Computed values

The complex formed by Si on the Hf site and Si on the Hf site in ordered Hf0.5Zr0.5O2 (space group Pc, monoclinic) (polar orthorhombic phase, Hf and Zr in alternate (001) planes, charge -1, spin 1/2, about C1 symmetry, nucleus: Zr with 8 O at 2.15 to 2.62 Å, with the most spin) was studied in r²SCAN on HSE06 geometries (remark: hardly checked against measurements for such a metal; this charge is never the stable one; much of the isotropic part may be the PAW potential's error; the isotropic part is numerically unsure by about 3 MHz; the orbital term is left out, and may be large; the isotropic part lacks core polarization; in a test radical the isotropic part was over 25% off the all-electron value), where its isotropic ⁹¹Zr hyperfine coupling a equals 111 MHz. The complex formed by Nb on the Zr site and H in an interstitial position in baddeleyite (ZrO2) (charge +1, spin 1/2, about C1 symmetry, nucleus: Zr with 7 O at 2.05 to 2.28 Å, 3.43 Å from the atom with the most spin) was studied in HSE06 hybrid DFT (remark: hardly checked against measurements for such a metal; the isotropic part is numerically unsure by about 3 MHz; the isotropic part lacks core polarization), where its isotropic ⁹¹Zr hyperfine coupling a equals -5.30 MHz.